Compound; Symmetry; Method; Remark; net magnetic moment μ [μ_B/atom]
Ba2 S2 Se2 Si1; P21/m; r²SCAN; -; 0.0
Ag2 Br6 Mo1; P-31c; r2SCAN+rVV10; -; 0.2
Fe4 Ge1 Mn2 Si1; R-3m; r²SCAN; -; 0.0
Hf48 In1 Mg15 N16; Fmm2; r²SCAN; -; 0.0
B1 Dy5 O13 Si2; Pm; r²SCAN; 4f moments left out; 0.0
8-MnP4; C2/c; r²SCAN; -; 0.0
Ge7 O32 Tc1 Zr8; C2; r²SCAN; -; 0.0
Al6 Mn1; Cmcm; LDA; -; 0.0
O3 P1 Rb1; Pnma; HSE; -; 0.0
Ca8Pt7GeF48; R-3; r2SCAN0; -; 0.0
argyrodite Ag8GeS6; -; HSE; -; 0.0
Hg1 La1 Mg1; P-62m; r2SCAN+rVV10; -; 0.0
beta-Si3N4; -; HSE; -; 0.0
MgGa2Se4; R-3m; rev-vdW-DF2; -; 0.0
Fe3 Ni6 Zn1; P21/m; r²SCAN; -; 1.2
Ca4 Se5 Zn1; R3m; r2SCAN+rVV10; -; 0.0
Cu2 Li1 Se4 Ta1; P-42m; r²SCAN; -; 0.0
hexagonal perovskite Ba5Nb4O15; -; HSE; -; 0.0
Ag3CuS2; I41/a; r²SCAN; -; 0.0
CoSb3 skutterudite; -; r2SCAN+rVV10; -; 0.0
N1 Zr3; P6322; r²SCAN; -; 0.0
Ag3 In8 Sr3; Immm; r2SCAN+rVV10; -; 0.0
La4Pb3; I-43d; r2SCAN+rVV10; -; 0.0
Cd1 S4 Zn3; I-42m; HSE06+D3; -; 0.0
O4 Ti1 V2; Cmmm; HSE; -; 0.0
Fe2Al3; I4/mmm; GGA-PBEsol; the magnetic order is undecided; 0.0
MgInBr3; Pnma; HSE06+D3; -; 0.0
Fe4Co3; R-3m; r²SCAN; -; 2.4
O3 Rh1 Y1; Pnma; GGA-PBEsol; -; 0.0
Fe5 Ni2; I4/mmm; r²SCAN; -; 2.2
Nd2Sn2O7; P21/c; r²SCAN; 4f moments left out; 0.0
Ag2 Mg1 S4 Sn1; I-42m; HSE; -; 0.0